DFT results

When a substrate-free SnO₂ film (tetragonal rutile, P42/mnm) with (110) orientation and 6 layers of cations (2×1 cell, bare, doped with 1 Ge for Sn per 43 Å² cell, dopants in the outermost cation layer) is calculated with r²SCAN+rVV10 (remark: not checked against measurements), the mean effective coordination number of Ge is 4.9, the mean bond length of Ge is 1.898 Å, the mean Bader charge of Ge is 2.43 e and the mean change in the bond vectors far from the dopants is 0.00 Å.